Simulation summary

| crystal | symmetry | case | method | volume [Å3/atom] |
|---|---|---|---|---|
| CaZrSiGeO7 | P1 | -2.4% biaxial strain in the (001) plane | HSE06 hybrid DFT | 12.6 |